FeCo3Ga2 intermetallic [P4/mmm], (101) surface plane, film 8.1 angstroms in thickness by DFT-r2SCAN (remark: doubtful) → near-E_F spin polarization -11.40 %
MnAu6Ag2 intermetallic [C2/m], (100) surface plane, film 8.6 angstroms in thickness by DFT-r2SCAN (remark: doubtful) → near-E_F spin polarization 0.24 %
Mn2Al5 intermetallic [R-3m], V_Al⁰ (11-fold site), 28 atoms per supercell by DFT-PBEsol (remark: doubtful) → near-E_F spin polarization -9.41 %, M_tot per cell 0.985 μ_B, maximum atom-resolved spin moment 0.243 μ_B
zirconium cobalt carbide (ZrCoC) [P-62m], (10-10) surface plane, film 5.1 angstroms in thickness by DFT-PBEsol (remark: doubtful) → near-E_F spin polarization 6.82 %